First-principles data

Formula	Space group	Case	Theory	Remark	Result
alpha-Al₂O₃	R3̄c, rhombohedral	complex formed by a missing O atom and a La substitutional on Al, charge +1, spin 1/2, about C1 symmetry, nucleus: O with 4 Al at 1.92 to 2.00 Å, 4.25 Å from the atom with the most spin	DD-PBE0 on HSE06 geometries	-	¹⁷O hyperfine coupling (Axx + Ayy + Azz)/3 -17.7 MHz; ¹⁷O anisotropic hfi parameter (A∥ − a)/2 -2.87 MHz; ¹⁷O quadrupole coupling constant 2.94 MHz; site spin magnetisation (Voronoi-cell integration) 0.023 electrons
HfZrO₄	Pc, monoclinic	complex formed by a Sr substitutional on Hf and a F substitutional on O, polar orthorhombic phase, Hf and Zr in alternate (001) planes, charge 0, spin 1/2, on the O site with 2 Hf and 1 Zr at a mean 2.11 Å, about C1 symmetry, nucleus: O with 2 Hf at 2.05 to 2.13 Å and 1 Zr at 2.17 Å, 2.71 Å from the atom with the most spin	PBEsol on HSE06 geometries	this charge is never the stable one; the defect's images may have set the spin's place	¹⁷O hyperfine coupling (Axx + Ayy + Azz)/3 -4.21 MHz; ¹⁷O anisotropic hfi parameter (A∥ − a)/2 -8.98 MHz; ¹⁷O quadrupole coupling constant 0.73 MHz; site spin magnetisation (Voronoi-cell integration) 0.057 electrons
monoclinic HfO2	P21/c	Sn on Hf's site next to W on Hf's site, charge -1, spin 1/2, about C1 symmetry, nucleus: O with 3 Hf at 2.12 to 2.19 Å and 1 Sn at 2.33 Å, 5.57 Å from the atom with the most spin	PBEsol on HSE06 geometries	this charge is never the stable one; may be spin-contaminated	¹⁷O hyperfine coupling (Axx + Ayy + Azz)/3 53.9 MHz; ¹⁷O anisotropic hfi parameter (A∥ − a)/2 6.38 MHz; ¹⁷O quadrupole coupling constant -0.82 MHz; site spin magnetisation (Voronoi-cell integration) -0.054 electrons
tetragonal HfSiO₄	I4₁/amd, tetragonal	Ti substitutional on Hf, charge -1, spin 1/2, about D2d symmetry, nucleus: O with 1 Si at 1.63 Å and 2 Hf at 2.11 to 2.25 Å, 4.35 Å from the atom with the most spin, mean of 8 alike	r2SCAN on HSE06 geometries	in a test radical the isotropic part was over 25% off the all-electron value	¹⁷O hyperfine coupling (Axx + Ayy + Azz)/3 -0.47 MHz; ¹⁷O anisotropic hfi parameter (A∥ − a)/2 -0.16 MHz
monoclinic ZrO₂	P2₁/c, monoclinic	complex formed by a Si substitutional on Zr and a La substitutional on Zr, charge 0, spin 1/2, about C1 symmetry, nucleus: O with 1 O at 2.13 Å and 3 Zr at 2.19 to 2.27 Å, with the most spin	HSE06	a lower, rearranged state exists	¹⁷O hyperfine coupling (Axx + Ayy + Azz)/3 -64.1 MHz; ¹⁷O anisotropic hfi parameter (A∥ − a)/2 -111 MHz; ¹⁷O quadrupole coupling constant -11.5 MHz; nuclear quadrupole coupling asymmetry η 0.09; site spin magnetisation (Voronoi-cell integration) 0.711 electrons; PAW-sphere s spin population of the atom 0.013 electrons
MgO	-	complex formed by a F substitutional on O and a B substitutional on Mg, charge +1, spin 1/2, about Cs symmetry, nucleus: O with 1 B at 1.51 Å and 5 Mg at 2.09 to 2.46 Å, 1.51 Å from the atom with the most spin	r2SCAN on HSE06 geometries	in a test radical the isotropic part was over 25% off the all-electron value	¹⁷O hyperfine coupling (Axx + Ayy + Azz)/3 -53.1 MHz; ¹⁷O anisotropic hfi parameter (A∥ − a)/2 -5.38 MHz
rutile SnO₂	-	complex formed by a Zn substitutional on Sn and a N substitutional on O, charge 0, spin 1/2, about C1 symmetry, nucleus: O with 3 Sn at 2.05 to 2.08 Å, 2.8 Å from the atom with the most spin	r2SCAN on HSE06 geometries	in a test radical the isotropic part was over 25% off the all-electron value	¹⁷O hyperfine coupling (Axx + Ayy + Azz)/3 -10.9 MHz; ¹⁷O anisotropic hfi parameter (A∥ − a)/2 -5.56 MHz
β-Ga₂O₃	-	Hg substitutional on Ga, charge +1, spin 1, on the Ga site with 6 O at a mean 2.00 Å, about Cs symmetry, nucleus: O with 2 Ga at 1.83 Å and 1 Hg at 2.09 Å, 2.09 Å from the atom with the most spin	DD-PBE0 on HSE06 geometries	-	¹⁷O hyperfine coupling (Axx + Ayy + Azz)/3 -34.0 MHz; ¹⁷O anisotropic hfi parameter (A∥ − a)/2 -14.3 MHz; ¹⁷O quadrupole coupling constant 8.57 MHz; site spin magnetisation (Voronoi-cell integration) 0.164 electrons